First-principles data

compound & case & functional & remark & result \\
\hline
O vacancy in the vicinity of the a-InGaZn₄O₇/a-Al₂O₃ interface & 1.4 Å into the amorphous InGaZn4O7 from interface 2, total charge +2, reaction: H in the O vacancy + H on a nearby anion → the vacancy + H2 & HISS + transition-state theory with a kT/h prefactor & one path at one site in one model; not checked against measurements & decadic logarithm of the forward rate constant in 1/s, corrected for zero-point energy, at 125 °C 1.5; decadic logarithm of the forward rate constant in 1/s, corrected for zero-point energy, at 400 °C 6.4; log10 of the backward rate constant in s⁻¹, including ZPE correction, at 125 °C 7.6; log10 of the backward rate constant in s⁻¹, including ZPE correction, at 400 °C 10.0 \\
O vacancy in the vicinity of the a-InGaZnO₄/a-SiO₂ interface & 0.3 Å into the amorphous SiO2 from interface 1, total charge +1, reaction: H in the O vacancy → the vacancy + H on a nearby anion & HISS + transition-state theory with a kT/h prefactor & one path at one site in one model; not checked against measurements & decadic logarithm of the forward rate constant in 1/s, corrected for zero-point energy, at 125 °C -12.2; decadic logarithm of the forward rate constant in 1/s, corrected for zero-point energy, at 400 °C -1.7; log10 of the backward rate constant in s⁻¹, including ZPE correction, at 125 °C -2.5; log10 of the backward rate constant in s⁻¹, including ZPE correction, at 400 °C 4.1 \\
ordinary oxygen site in the vicinity of the interface of amorphous HfO₂ on amorphous InGaZn₄O₇ & 2.9 Å into the amorphous InGaZn4O7 from interface 2, total charge +1, reaction: O-H → H on another O, sought towards the channel's middle & r2SCAN + transition-state theory with a kT/h prefactor & one path at one site in one model; the reactants have a lower arrangement; not checked against measurements & decadic logarithm of the forward rate constant in 1/s, corrected for zero-point energy, at 125 °C 10.5; decadic logarithm of the forward rate constant in 1/s, corrected for zero-point energy, at 400 °C 11.7 \\
unsaturated Si bond on an Si atom bonded to one Ge, one O and one Si near the interface of HfO₂/SiO₂ on Si₀.₇₅Ge₀.₂₅(001) with the in-plane lattice constant of Si & 0.6 Å into the Si0.75Ge0.25 from interface 1, the upper (001) face of Si0.75Ge0.25 against SiO2, total charge 0, reaction: Si• + H2 → Si-H + H & RPBE + transition-state theory with a kT/h prefactor & one path at one site in one model; the released atom ends up bonded, not free; the same calculation in HSE06 missed its lab check & decadic logarithm of the forward rate constant in 1/s, corrected for zero-point energy, at 125 °C 4.5; decadic logarithm of the forward rate constant in 1/s, corrected for zero-point energy, at 400 °C 8.1 \\